{"compound": "Hf6CN5", "space_group": "C2/m", "method": "r2SCAN with the coupling to phonons", "γ (r2SCAN) [mJ/(mol K²)]": 11.34}
{"compound": "orthorhombic Nd2Zn2Ga3", "space_group": "Cmcm, No. 63", "method": "r2SCAN with the coupling to phonons", "γ (r2SCAN) [mJ/(mol K²)]": 7.47}